{"compound": "Rh2WMg", "space_group": "P4/mmm", "system": "Zr_W center, 1-in-8 replacement", "method": "PET-MAD-S 1.6 (machine-learned potential)", "substitutional energy [eV]": -1.69}
{"compound": "WTiO3", "space_group": "C2/m", "system": "(001) face, film thickness 13.3 Å", "method": "MS0", "DOS near EF (about ±0.2 eV) [states/eV per atom]": 0.571}
{"compound": "CdPb4TeS4", "space_group": "Immm", "method": "r²SCAN", "heat of formation [eV atom⁻¹]": -0.60}
{"compound": "HfSTe", "space_group": "P2_1/m", "system": "Cu_i^{×} center, supercell size: 24 atoms", "method": "r²SCAN+D3(BJ)", "maximum host-atom displacement [Å]": 0.108}
{"compound": "ZnIr5Mg2B2", "space_group": "P4/mbm", "system": "Va_B^{×} center, 40-atom cell, μi = μi(pure element)", "method": "PBEsol", "defect formation enthalpy ΔHf [eV]": 2.41}
{"compound": "Sn5CdTeS5", "space_group": "Cm", "method": "BEEF-vdW", "remark": "doubtful: it includes the strain energy of another functional's geometry", "formation energy referenced to the C2/m phases of CdSn5Te6 and CdSn5S6 [meV per atom]": 4.890}
{"compound": "Ba3Pd7In2", "space_group": "C2/m", "system": "(100) surface, 14.0 Å film", "method": "HSE06", "DOS near EF (about ±0.2 eV) [states/eV per atom]": 0.403}
{"compound": "CaO4", "space_group": "P2/m", "method": "vdW-DF3-opt2", "DOS near EF (about ±0.2 eV) [states/eV per atom]": 0.878}
{"compound": "MgRbSbBr6", "space_group": "P312", "system": "(11-20) face, film thickness 3.5 Å", "method": "PBEsol", "remark": "doubtful: the cell's symmetry or starting geometry may have kept it from a lower structure", "calculated VBM–CBM gap [eV]": 2.18}
{"compound": "Zn8S6TeSe", "space_group": "Pm", "method": "SevenNet-0 (machine-learned potential)", "G_VRH [GPa]": 24.04, "isotropic Young's modulus in the Voigt–Reuss–Hill (VRH) scheme [GPa]": 64.06, "maximum phonon frequency at Γ (simulation cell) [cm^-1]": 288.6, "formation energy referenced to the R3m phases of Zn4S3Te and Zn4S3Se [meV per atom]": 1.862, "Poisson's ratio (Hill)": 0.333, "longitudinal sound velocity vl (polycrystalline) [km/s]": 4.662}
{"compound": "SiGe", "space_group": "R3", "system": "neutral Ge vacancy (next to 4 Si), 32-atom cell, Si-rich", "method": "r²SCAN+SOC", "remark": "doubtful: it includes the strain energy of another functional's geometry", "defect formation enthalpy ΔHf [eV]": 2.15}
{"compound": "Bi2SnMg", "space_group": "I-42d", "method": "PBEsol", "atomic volume [Å3/atom]": 37.3}
{"compound": "W4Ge3Si5", "space_group": "Amm2", "system": "Al_Si center (next to 3 Ge, 2 Si and 5 W), 20% Al doping", "method": "LDA", "DOS near EF (about ±0.4 eV) [states/eV per atom]": 0.250}
{"compound": "In8P7As", "space_group": "Pmmm", "method": "PBEsol", "DOS near EF (about ±0.4 eV) [states/eV per atom]": 0.477}
{"compound": "GeSi8C", "space_group": "Imm2", "system": "neutral Ge interstitial, 50-atom cell", "method": "GFN1-xTB (tight binding)", "DOS near EF (about ±0.4 eV) [states/eV per atom]": 0.074}
{"compound": "Pd2Nb", "space_group": "I4/mmm", "system": "(110) face, film thickness 4.7 Å", "method": "HSEsol", "calculated VBM–CBM gap [eV]": 0.00}
{"compound": "ZnFrAs", "space_group": "P6_3/mmc", "system": "As_Zn^{×} center, 24-atom cell, μi = μi(pure element)", "method": "r²SCAN+D3(BJ)-ATM", "defect formation enthalpy ΔHf [eV]": 1.14}
{"compound": "D022 Al3Ti", "space_group": "I4/mmm", "system": "Sb_Ti center, 20% Sb doping", "method": "HSE06", "DOS near EF (about ±0.4 eV) [states/eV per atom]": 0.299}
{"compound": "In5Ir", "space_group": "Pmma", "method": "r²SCAN+SOC", "DOS near EF (about ±0.4 eV) [states/eV per atom]": 0.336}
{"compound": "CdSiP2", "space_group": "I-42d", "system": "Ni_Cd center, 1-in-10 replacement", "method": "HSE06", "substitutional energy [eV]": 0.75}
{"compound": "AlNiCoRu", "space_group": "I-4m2", "system": "Ni_Ru^{×} center, 32-atom cell, μi = μi(pure element)", "method": "r²SCAN", "defect formation enthalpy ΔHf [eV]": -0.12}
{"compound": "Sc2SbSe", "space_group": "P-6m2", "method": "HSE06", "remark": "doubtful: it includes the strain energy of another functional's geometry", "heat of formation [eV atom⁻¹]": -1.43}
{"compound": "Ti2Zr3C4N", "space_group": "Imm2", "method": "PET-OMat-S (machine-learned potential)", "G_VRH [GPa]": 154.7, "isotropic Young's modulus in the Voigt–Reuss–Hill (VRH) scheme [GPa]": 376.9, "maximum phonon frequency at Γ (simulation cell) [cm^-1]": 664.0, "formation energy referenced to the Immm phases of Ti5C4N and Zr5C4N [meV per atom]": 69.62, "Poisson's ratio (Hill)": 0.218, "longitudinal sound velocity vl (polycrystalline) [km/s]": 8.421}
{"compound": "Zn4Mg8Sr", "space_group": "C2/m", "system": "Zn_Mg^{×} center (12-fold site), 26-atom cell, μi = μi(pure element)", "method": "PET-OMAD-S (machine-learned potential)", "defect formation enthalpy ΔHf [eV]": -0.10}
{"compound": "Ni3Pt2Co2", "space_group": "R-3m", "method": "PBEsol", "DOS near EF (about ±0.4 eV) [states/eV per atom]": 1.289, "spin polarization P close to the Fermi level [%]": -63.72, "G_VRH [GPa]": 113.8, "isotropic Young's modulus in the Voigt–Reuss–Hill (VRH) scheme [GPa]": 295.2, "elastic constant C11 [GPa]": 437.0, "elastic constant C12 [GPa]": 171.2}
{"compound": "Ag7MgBa2", "space_group": "P-4m2", "method": "r²SCAN", "lattice parameter along the a axis [Å]": 4.579, "lattice constant c [Å]": 11.98}
{"compound": "Ni4Pt3", "space_group": "R-3m", "system": "(11-20) face, film thickness 6.6 Å", "method": "r²SCAN", "surface energy [J/m²]": 2.08}
{"compound": "Ta2Mo5", "space_group": "R-3m", "system": "neutral Mo vacancy (next to 10 Mo and 4 Ta), 28-atom cell, Ta-rich", "method": "SevenNet-0 (machine-learned potential)", "defect formation enthalpy ΔHf [eV]": 1.89}
{"compound": "SnMnS3", "space_group": "P2_1/m", "method": "r²SCAN+rVV10", "total magnetic moment per atom [μB per atom]": 0.92}
{"compound": "Pd9Cr2Sb", "space_group": "P4/mmm", "system": "Va_Pd^{×} center (site 2 of 4), 24-atom cell, μi = μi(pure element)", "method": "PBEsol", "defect formation enthalpy ΔHf [eV]": 1.82}
{"compound": "Sn6Ge7Si3", "space_group": "Pm", "system": "neutral Ge-on-Sn antisite (site 3 of 6), 32-atom cell", "method": "HSE12", "calculated E_LUMO − E_HOMO [eV]": 0.068}
{"compound": "In2Ga3AlAs6", "space_group": "P-4m2", "system": "Hg substituting for Ga (site 2 of 2), 1 in 6", "method": "r²SCAN", "substitutional energy [eV]": 1.65}